- Hf<sub>2</sub>TiMoN<sub>2</sub>(010) slab in Amm2, slab thickness = 11.2 Å: GGA-PBEsol density of states within about 0.2 eV of the Fermi energy 0.682 states/eV per atom
- CoNi<sub>4</sub>(110) slab in I4/m, slab thickness = 3.9 Å: HSE density of states within about 0.2 eV of the Fermi energy 0.210 states/eV per atom, DOS spin polarization near E<sub>F</sub> -10.40 %, largest local magnetic moment (spin contribution) 2.158 μB
- CaNiO<sub>3</sub>(100) slab in I4/mcm, slab thickness = 7.6 Å: vdW-DF2 density of states within about 0.2 eV of the Fermi energy 0.721 states/eV per atom, DOS spin polarization near E<sub>F</sub> -40.88 %, largest local magnetic moment (spin contribution) 0.353 μB
- Ni3P, (001) film, about 10 Å thick: GGA-PBEsol density of states within about 0.2 eV of the Fermi energy 0.610 states/eV per atom
- HfZr<sub>5</sub>N<sub>5</sub>(100) slab in C2/m, slab thickness = 14.5 Å: GGA-PBEsol density of states within about 0.2 eV of the Fermi energy 0.466 states/eV per atom
- WSeTe in C2/m, nanosheet, layer number N = 1: r2SCAN+D3(BJ) density of states within about 0.2 eV of the Fermi energy 0.235 states/eV per atom
- KRuO4 in I41/a, (100) surface, 8.5 Å film: r²SCAN density of states within about 0.2 eV of the Fermi energy 0.491 states/eV per atom, DOS spin polarization near E<sub>F</sub> 98.63 %, largest local magnetic moment (spin contribution) 0.663 μB
- Y<sub>4</sub>Ga<sub>2</sub>N, film with its surfaces parallel to the (001) planes, ca. 15 Å thick, in the ordered crystal's own setting: GGA-PBEsol density of states within about 0.2 eV of the Fermi energy 0.512 states/eV per atom
- TiNbMoCo(010) slab in Imm2, slab thickness = 4.3 Å: HSE density of states within about 0.2 eV of the Fermi energy 1.060 states/eV per atom
- VNiGe in P2<sub>1</sub>/m: LDA density of states within about 0.2 eV of the Fermi energy 0.603 states/eV per atom
- Y3Pd2Zn in P-3m1, (10-10) surface, 8.5 Å film: HISS density of states within about 0.2 eV of the Fermi energy 0.489 states/eV per atom
- Pd3Ni3Ge2Si in P-62m, (10-10) surface, 10.7 Å film: r2SCAN+rVV10 density of states within about 0.2 eV of the Fermi energy 0.404 states/eV per atom
- Hf<sub>2</sub>CoAu(100) slab in P2<sub>1</sub>/m, slab thickness = 10.0 Å: r²SCAN density of states within about 0.2 eV of the Fermi energy 0.849 states/eV per atom
- VCr<sub>8</sub>(100) slab in I4/mmm, slab thickness = 12.7 Å: r2SCAN+rVV10 (remark: doubtful: a missing or small moment may come from starting with too little spin, or none) density of states within about 0.2 eV of the Fermi energy 0.901 states/eV per atom
- YAg<sub>2</sub>In, film with its surfaces parallel to the (110) planes, ~10 Å thick, outermost Ag replaced by Au: SCAN+rVV10 density of states within about 0.2 eV of the Fermi energy 0.435 states/eV per atom
- Ti<sub>3</sub>MoCo<sub>2</sub>(101) slab in P4/mmm, slab thickness = 8.6 Å: LDA density of states within about 0.2 eV of the Fermi energy 1.117 states/eV per atom